First-principles data

Formula & Space group & System & Theory & Remark & Result \\
\hline
substitutional N at the O site in amorphous InGaZnO$_{4}$ quenched at 270 K/ps & - & at an O site originally bonded to Ga at 1.87 Å, Zn at 2.03 Å, Zn at 2.05 Å, In at 2.26 Å & HSE06 (relaxed in HSE06) & a learned potential made the glass; not checked against measurements, and a related check on crystals missed; the RPA puts such levels lower in energy; one site in one model & (+1/-1) CTL below the CBM 1.12 eV \\
gaseous hexafluorobutadiene (C4F6) & - & C atom (bonded to 2 C and F; one of 2 alike), isolated molecule & PBEsol ΔSCF on r2SCAN+rVV10 geometries & - & C 1s binding energy (referenced to the vacuum level, calibrated to one measured line) 294.10 eV; C 1s XPS peak shift in binding energy, referenced to C with 4 bonded H neighbours in CH$_{4}$ vapour 3.26 eV \\
bare Mo(110) & - & reaction HfCl4 → HfCl3* + Cl* at a full inhibitor layer of pyridine (bound by pyridine → C5H4N* + ½ H2; 4.6 per nm²), less one molecule per cell,, 1.54 nm² cell & rev-vdW-DF2//r2SCAN+rVV10 & not checked against measurements; the inhibitors move aside, over an unknown barrier & reaction energy before product desorption, relative to the separated reactants -0.80 eV \\
shorted KNbO$_{3}$ FeCAP (P4mm phase, (001) orientation) with SrO-terminated SrIrO$_{3}$(001) on both sides & - & 17 cation planes thick, ending in NbO2, cubic perovskite SrIrO3 strained to fit the film, abrupt single-domain model & PBEsol on r2SCAN+rVV10 geometries & the same calculation in HSE06 missed its lab check; sensitive to the k-mesh; carriers spilled into the film in r2SCAN+rVV10, so barriers and fields reflect a pinned band edge, not the interface & Schottky barrier for electrons Φ$_{Bn}$ (P away from the contact) -0.03 eV; electron SBH at the interface on the head side of the polarization vector -0.50 eV; hole Schottky barrier height with polarization pointing away from the interface 1.58 eV; hole injection barrier at the electrode to which the polarization points 2.04 eV \\
clean W(110) & - & reaction Mo(MeCp)(CO)2(NO) → Mo(MeCp)(CO)(NO)* + CO* (Mo(MeCp)(CO)2(NO) = dicarbonyl(methylcyclopentadienyl)(nitrosyl)molybdenum), 1.13 nm² cell & r2SCAN+rVV10 & not checked against measurements & reaction energy before product desorption, relative to the separated reactants -7.12 eV \\
an isolated pair of neutral Ag and Sn atoms & - & lowest electronic state found, spin-unrestricted & scalar-relativistic r2SCAN & - & ⟨S^2⟩ at 2.4 Å separation 0.76 \\
gaseous NiF(dmap) & - & name: (1-dimethylamino-2-propoxo)fluoronickel & ωB97M-V without VV10//ωB97X-D3(BJ) & - & dipole moment 4.92 D \\
the gas-phase ion-pair formation e⁻ + RhF(CO)3 → RhF(CO)2⁻ + CO⁺ + e⁻ & - & - & ωB97M-V//ωB97X-D3(BJ) & not checked against measurements & thermochemical reaction threshold ΔE(0 K) 13.54 eV \\
Ga$_{2}$O$_{3}$ & C2/m & β-gallia-type structure, axes b < c < a, β = 104°, in biaxial tension in (001), equal strains in the plane, free along its normal & RPBE & past the first instability in r2SCAN & mean in-plane Cauchy stress at a biaxial strain of 6% 15.8 GPa; mean in-plane Cauchy stress at a biaxial strain of 8% 19.2 GPa; mean in-plane Cauchy stress at a biaxial strain of 8.4% 19.4 GPa; mean in-plane Cauchy stress at a biaxial strain of 9% 19.1 GPa; mean in-plane Cauchy stress at a biaxial strain of 10% 17.8 GPa \\
Ni$_{5}$Ge$_{3}$ & C2/c & r2SCAN structure, axes c < b < a & hybrid DFT (HSE06) & - & ⟨v$_{F}$⟩ 5.04 ×10⁵ m/s \\
unsupported (100) nanosheet comprising 5 cationic layers of orthorhombic Pca21-HfO$_{2}$ & - & polar axis c, bare & HSE06 on r2SCAN+rVV10 geometries & not checked against measurements & E$_{surf}$ (mean of both faces) 1.5 J/m2; ΔE$_{tot}$ w.r.t. the bulk P21/c phase 548.8 meV per cation; energy of the parent bulk crystal relative to the bulk monoclinic (P21/c) phase 72.4 meV per cation; absolute vacuum-level difference between the two surfaces 0.00 eV \\
the aqueous cleavage of the In-P bond of InCl2(H2O)-PH2 (a cluster model of InP) by HF & - & 3 further explicit waters, etchant at 1 mol/L, an alternative to the lowest path found, a path on which the metal first binds the new group & ωB97M-V/SMD//B3LYP-D4 & this method missed its lab check; rough, as a constrained structure stands in for a saddle; the metal has fewer neighbors than in many solids, so may react far more easily than its film; the metal may hold too few waters; ωB97M-V's barriers on metals are below measured ones & ΔG‡ at 25 °C (maximum rise in G from the reactants or any prior minimum) 68.2 kJ/mol \\
CoSi$_{2}$(111) slab with one As atom substituted at the Co site 3.8 Å below its Si-terminated surface & - & - & rev-vdW-DF2 & this method missed its lab check on pure metals; the thin clean slab is slightly more stable with its upper planes slid & E$_{f}$(As_Co) vs. AsH$_{3}$(g) − 3/2 H$_{2}$(g) and FM solid Co 1.46 eV \\
a-SiO$_{2}$ & - & reaction Si-O + HF → Si-F + H-O of one molecule with one Si-O bond, mean over 3 typical bonds & PBE0-D3(BJ) on r2SCAN+rVV10 geometries & barely checked against measurements; a learned potential made the glass; probably about 0.2 eV too low, to judge by coupled cluster on molecules & energy of the transition state with respect to the separated reactants (free molecule and glass) 1.05 eV; E$_{act}$ with respect to the molecule's most favorable state next to the bond 1.36 eV \\
gas-phase dissociative ionization e⁻ + Se(NH2)(NEtMe) → Se(NEtMe)⁺ + NH2 + 2 e⁻ & - & - & CCSD(T)//ωB97X-D3(BJ) & not checked against measurements & thermochemical reaction threshold ΔE(0 K) 9.70 eV \\
the reaction BHOC(CH3)(CHC(CH3)(O))* → BOC(CH3)(CHC(CH3)(O))* + H* on Ir(111) & - & - & r2SCAN+rVV10//rev-vdW-DF2 & not checked against measurements & energy of reaction with all species adsorbed separately -0.81 eV \\
reaction AlCpCl* → Al(Cp)* + Cl* on Al-terminated Al3Ti(110) & - & - & RPBE//rev-vdW-DF2 & this method puts whole depositions too far uphill & energy of reaction with all species adsorbed separately 0.06 eV \\
an O vacancy in amorphous In-Ga-Zn oxide (In:Ga:Zn = 4:1:1) & - & 174-atom sample no. 5 & HISS & a learned potential made the glass; not checked against measurements; corrected for the glass's own relaxation & E$_{CBM}$ − ε(+2/0), each charge state in its own ground-state site -0.14 eV \\
HfO$_{2}$:Mg (Pca2₁, 6.25% cation-site substitution, 3.12% of O sites vacant for charge balance) & - & stress-free, one quasi-random Hf30Mg2O62 cell, uniform polarization reversal with oxygen crossing the cation planes, through Pbcm & HSE06 on r2SCAN+rVV10 geometries & not checked against measurements & ferroelectric switching barrier 191.3 meV per formula unit \\
bond scission in CHC* to give CH* and C* on a β-Mo$_{2}$N(001) slab terminated by Mo and N atoms & - & - & harmonic transition-state theory on RPBE//rev-vdW-DF2 & the saddle has no imaginary mode on a rigid slab; a much lower path may exist & log10 k$_{fwd}$ (s⁻¹) at 200 °C -5.2; log10 k$_{fwd}$ (s⁻¹) at 300 °C -2.1; log10 k$_{fwd}$ (s⁻¹) at 400 °C 0.0; log10 of the reverse rate constant in s⁻¹ at 300 °C, per site at unit coverages -11.7 \\
*CHNH → *HCN + *H on C54-TiSi$_{2}$(111) (Si-terminated) & - & - & harmonic transition-state theory on r2SCAN+rVV10//rev-vdW-DF2 & the same calculation in rev-vdW-DF2 missed its lab check on barriers & log10 k$_{fwd}$ (s⁻¹) at 200 °C 1.4; log10 k$_{fwd}$ (s⁻¹) at 300 °C 3.5; log10 k$_{fwd}$ (s⁻¹) at 400 °C 4.9; log10 of the reverse rate constant in s⁻¹ at 300 °C, per site at unit coverages 5.7 \\
amorphous Ni$_{60}$Nb$_{40}$ with one Nb atom replaced by Ni & - & mean over sites & DFT (r2SCAN) & not checked against measurements; a learned potential made the glass; only 2 sites gave a value & substitutional energy with respect to bulk nickel and bulk niobium 0.50 eV \\
single F-for-O substitution in an amorphous oxide with cation composition In:Ga:Zn = 2:3:1 & - & mean over sites, Fermi level at the conduction band minimum, against ½F2 and ½O2 & DFT (r2SCAN) & a learned potential made the glass; not checked against measurements; some of its traps are shallow in r2SCAN, and may ionise in a larger cell & energy required to form the defect in charge state -1 0.79 eV \\
H-terminated Si(111) & - & reaction SiCl4(g) + H* → SiCl3* + HCl(g) (exchange with a surface group; the two bonds swap partners) at a surface Si atom, 1.15 nm² cell & HSE06-D3(BJ)//r2SCAN+rVV10 & its k-points omit Γ, so the gap may be too wide & energy of the slab's lowest unoccupied state relative to the vacuum level after reaction and removal of any gas-phase product -3.90 eV \\
BaCu$_{2}$Ga & R$\bar{3}$m & r2SCAN structure & DFT (r2SCAN) & - & G/A (ballistic) across (0001) 0.189 ×10¹⁵ S/m²; G/A (ballistic) across (10$\bar{1}$0) 0.629 ×10¹⁵ S/m²; G/A (ballistic) across (11$\bar{2}$0) 0.609 ×10¹⁵ S/m²; G/A (ballistic) across (10$\bar{1}$1) 0.619 ×10¹⁵ S/m² \\
NaCl-type GaN with Y substituting 41.7% of the cations & - & stress-free, one quasi-random Ga28Y20N48 cell & r2SCAN+rVV10 & - & unit-cell volume per cation site 24.48 Å^3 \\
gaseous CoCl2(SMe2) & - & name: dichloro(dimethyl sulfide)cobalt & ωB97M-V//ωB97X-D3(BJ) & - & Co 3d character of the added electron's orbital in the geometry-optimised anion 86 %; Co 4s character of the added electron's orbital in the geometry-optimised anion 7 %; Cl 3p character of the added electron's orbital in the geometry-optimised anion 4 %; root-mean-square (RMS) radius of the orbital occupied by the extra electron in the geometry-optimized anion 1.1 angstrom \\
Co single atom + V_Se(top) + V_Se(bottom), nearest pair, in free-standing 1T-HfSe$_{2}$ monolayer & - & - & RPBE on r2SCAN+rVV10 geometries & the same calculation in r2SCAN+rVV10 missed its lab check; may not be converged; the empty opening is metastable & binding energy at the global-minimum site with respect to the free atom, positive if bound 4.38 eV; E$_{TS}$ − E$_{free}$ atom for penetration through the sheet -3.03 eV; ΔE$_{min}$ (ref. adatom on pristine sheet) -1.47 eV; transition-state energy for passing through the sheet, relative to an adatom on the pristine sheet -0.12 eV \\
initially bare NiSi(010), in the setting Pnma, whose b is the shortest axis, after adsorbing 3.5 F per nm² & - & reaction F(g) → F(surface), 1.13 nm² cell & RPBE//r2SCAN+rVV10 & not checked against measurements; the starting surface has a lower form & ΔE$_{r}$ averaged over coverage from 0 to this value -5.09 eV \\
a-Si$_{3}$N$_{4}$ with 4.3 NH$_{2}$/nm² and 4.3 NH/nm² & - & reaction N-H* + MoO2Cl2 → N-MoO2Cl* + HCl at a full inhibitor layer of acetylacetone (enol) (bound by Hacac + NH2* → C5H7O2* + NH3; 3.4 per nm²), 1.16 nm² cell & optB88-vdW//r2SCAN+rVV10 & not checked against measurements; from a constrained structure, not a true saddle; its edge-sharing tetrahedra may be unusually reactive; one patch of a glass that a learned potential made; the slab has a lower form & ΔE‡ relative to the separated reactants 2.87 eV; transition-state energy relative to the adsorbed state 3.87 eV \\
Ga atom inserted into amorphous Si$_{4}$O$_{5}$N$_{2}$ & - & charge +1, mean over cells' lowest sites & DFT (r2SCAN) & a learned potential made the glass & q$_{Bader}$(Ga) 0.93 e; total spin moment M$_{tot}$ 0 μB \\
HfAl & Cmcm & single Hf self-diffusion hop by the vacancy mechanism, 4.12 Å jump with fractional vector 0, -0.33, 0.5 & RPBE & not checked against measurements & forward hop barrier 4.12 eV \\